DFT results

r2SCAN+rVV10 gives rock-salt tin arsenide in No. 225 an E_f of -0.09 eV per atom.
the study of a defect (r2SCAN+rVV10, against HSE06's band edges) predicts that the hydrogen interstitial in rhombohedral SnMg2Te2I2 in No. 166 has an E_f(defect) at E_F = (E_V + E_C)/2 for the most favorable chemical potentials of 1.77 eV.
HSEsol predicts that triclinic InZn23Cd8NTe31 in No. 1 has a calculated band gap E_g of 1.63 eV.
HSE gives LiCuAl2Te4 in I-4 a calculated E_g^dir of 2.62 eV.
r²SCAN predicts that B2 BeRh has a degree of current spin polarization (negative when minority-spin dominated) of 0.00 %, a smallest principal plasma frequency of 8.86 eV, a maximum plasma frequency over all directions of 8.86 eV, a ρλ of 5.5 10⁻¹⁶ Ω m², a resistivity times electron mean free path along the axis where the product is smallest of 5.5 10⁻¹⁶ Ω m² and a ρλ figure of merit along the least favorable axis of 5.5 10⁻¹⁶ Ω m².
HSE gives monoclinic HgIn2P4S12 in No. 3 a bandgap calculated with spin–orbit coupling (SOC) of 2.18 eV.
an optimally tuned hybrid (PBE-based) predicts that tetragonal Ag2KSbS4 in No. 121 has a tuned amount of Fock exchange in the short range of 28.2 % and a Wannier spread Ω of the orbital used for tuning of 1.98 Å².
r2SCAN+rVV10 gives ThCo2 in P6/mmm a mean atomic volume of 18.5 Å^3/atom.